Q: What does r2SCAN give for B4N3P in P-43m?
A: The calculated band gap Eg is 2.11 eV.

Q: What does B3LYP give for MgS (magnesium monosulfide) in P6_3mc ((0001) biaxial strain, ε = -1%)?
A: The calculated direct band gap is 5.068 eV.